Simulation summary

Calculations on an In atom (bonded to 5 O; to 6 O without the defect; 2.47 Å from the defect) at an O vacancy (charge +2; the missing O was bonded to 3 In and 1 Zn; nearest metals Zn at 2.1 Å, In at 2.5 Å, In at 2.6 Å, In at 2.8 Å and Zn at 3.1 Å) in amorphous multicomponent oxide with In, Ga and Zn cations in a mole ratio of 5:1:3 with r²SCAN (remark: such values missed their lab check, which had only other elements; a learned potential made the glass; includes a lasting rearrangement of the glass) yield a ¹¹⁵In quadrupolar coupling constant C_Q of -219 MHz and a quadrupolar asymmetry of 0.59.

Calculations on O vacancy in the vicinity of the a-Al2O3/a-ZrO2 interface (5.4 Å into the amorphous ZrO2 from interface 1, total charge 0, reaction: the O vacancy + H2 → 2 H on its cations) with r2SCAN+rVV10 (remark: one path at one site in one model; the start was held apart, and is no minimum; the H2 is bound to the site; not checked against measurements) yield a reaction energy of -1.60 eV.

Calculations on the Hf-O bond-breaking reaction in wet etching of Hf silicate by aqueous HCl (cluster model HfF3-OSi(OH)3) (route starting with metal binding of the new group, in 1 M pre-associated etchant with 3 extra explicit solvent waters) with r2SCAN-D4/SMD//B3LYP-D4 (remark: this method missed its lab check; the change with temperature is unreliable; the metal has fewer neighbors than in many solids, so may react far more easily than its film; the metal may hold too few waters; ωB97M-V's barriers on metals are below measured ones; forms with a further bridge, which can be much lower, were left out) yield a lg(k/s⁻¹) per bond from Eyring theory at 80 °C and c(preassociated etchant) = 1 mol/L of 6.5.

Calculations on the recoil ejection of H from the surface of monoclinic HfO2(-111) hydroxylated with 2.3 nm⁻² terminal OH and 2.3 nm⁻² bridging OH (hydrogen at the very top of the slab, attached through 1 H–O bond, recoiling perpendicularly outward, 0 K, 1.31 nm² cell) with r²SCAN yield an initial length of the H–O bond to the surface of 0.96 Å, a pre-recoil Bader charge QB of the H that receives the kick of 0.62 e and a pre-recoil average Bader net charge of the oxygen atoms bonded to it of -1.29 e.